Computed values

PBEsol gives a neutral Ni vacancy in TiNi2Al in Fm-3m (32-atom cell, from the pure elements) (remark: doubtful: it includes the strain energy of another functional's geometry) a ΔE<sub>f</sub> of 1.64 eV.